Task: estimate the PBEsol result for Nb2TiC3 (space group Immm).
Answer: density of states within about 0.2 eV of the Fermi level 0.328 states/eV per atom, shear modulus (Hill average) 215.1 GPa, Young's modulus (Hill average) 522.1 GPa, Poisson's ratio (Hill average) 0.213, longitudinal speed of sound in a polycrystal 9.182 km/s and transverse speed of sound in a polycrystal 5.542 km/s

Q: What does GLLB-SC give for B3 aluminum phosphide?
A: The mean electron effective mass is 0.33 m_e.